Formula	Case	Functional	Remark	Result
one Mn atom on free-standing monolayer 1T-SnS2 with one S vacancy in the upper face	-	HSE06+rVV10 on r2SCAN+rVV10 geometries	the same calculation in r2SCAN+rVV10 missed its lab check; a lower state that displaces an atom of the sheet isn't counted	E_ads at the most favorable site, referenced to the isolated atom, positive for binding 3.90 eV; relative energy of the deepest site (zero: adatom on pristine sheet) -1.07 eV
clean Ru(0001)	C atom (in C14H16Ru; bonded to 2 C and Ru, and to Ru of the surface) of reacted Ru(EtCp)2 (split into C14H16Ru (on Ru) and 2 × H (on Ru)), coverage 0.99 per nm²	r2SCAN ΔSCF on r2SCAN+rVV10 geometries	not checked against measurements; other products may be lower	ΔEB(C 1s) after adding the work function Φ of the adsorbate-free surface, relative to C bound to H, 2 C and Ru in gaseous (EtCp)2Ru (1.43, 1.43 and 2.18 Å from its non-H neighbors) -0.70 eV; initial-state part of the C 1s shift (relative to C bonded to H, 2 C and Ru in gaseous Ru(EtCp)2, 1.43, 1.43 and 2.18 Å from its heavy neighbours, after adding the adsorbate-free surface's work function) 1.88 eV; final-state (screening) part of the C 1s shift (relative to C bonded to H, 2 C and Ru in gaseous Ru(EtCp)2, 1.43, 1.43 and 2.18 Å from its heavy neighbours, after adding the adsorbate-free surface's work function) -2.58 eV
hydroxylated m-ZrO₂(1̄11) slab with 4.5 bridge-bonded OH per nm² of surface	C atom (bonded to H, O and 2 C) of intact adsorbed iPrOH, coverage 0.75 per nm²	HSE06 ΔSCF on r2SCAN+rVV10 geometries	its lab check passed, but had no case like this; a bond of the surface opens	binding energy Eb of the carbon 1s level with respect to the vacuum level of the surface without adsorbates (calibrated to one measured line) 291.44 eV
otherwise H-terminated Si(111)	reaction H2O(g) → OH* + H* (dissociative adsorption) at two neighbouring top atoms (bare Si and bare Si), 1.15 nm² cell	rev-vdW-DF2//r2SCAN+rVV10	not checked against measurements	adsorption energy of the reactant before it reacts (negative values mean binding) -0.92 eV; energy of reaction, from isolated reactants to product -2.87 eV
Mo(NtBu)2(NMe2)2 adsorbed on hydroxylated α-Al2O3(0001), with 15.3 bridging OH per nm²	coverage 0.73 per nm², intact	RPBE-D3//r2SCAN+rVV10	not checked against measurements	adsorbate binding energy Eb (more negative = stronger binding) -1.15 eV
In-Ga-Zn oxide (amorphous, 1:3:2 metal atomic ratio)	O atom (neighbours Ga at 1.83 Å (which has 4 O), Zn at 1.98 Å (4 O), Zn at 2.15 Å (4 O); 2.41 Å from the defect) at interstitial H (charge 0; as H on metal; nearest metals Zn at 1.7 Å, Zn at 1.9 Å, Zn at 2.7 Å, In at 2.8 Å and Zn at 2.8 Å)	HSE06 on r2SCAN geometries	a learned potential made the glass; this form is never the stable one in HSE06	A_iso(¹⁷O) -41.2 MHz; ¹⁷O hyperfine coupling Axx (smallest-magnitude principal value) -22.5 MHz; ¹⁷O hyperfine tensor eigenvalue of second-largest magnitude -22.7 MHz; oxygen-17 principal hyperfine parameter A of largest magnitude -78.6 MHz
gas-phase dissociative ionization e⁻ + PhCOOH → Ph⁺ + HOCO + 2 e⁻	parent molecule: benzoic acid	ωB97M-V//ωB97X-D3(BJ)	-	thermochemical threshold Eth(0 K) 12.75 eV
CN adsorbed on Ir(211)	1.09 nm² cell	rev-vdW-DF2	-	work function Φ at 5.5 nm⁻² 6.84 eV; average QTAIM (Bader) charge per adsorbate at 5.5 nm⁻² -0.56 e; work function Φ at 6.4 nm⁻² 7.29 eV; average QTAIM (Bader) charge per adsorbate at 6.4 nm⁻² -0.52 e; work function Φ at 8.2 nm⁻² 8.08 eV; average QTAIM (Bader) charge per adsorbate at 8.2 nm⁻² -0.46 e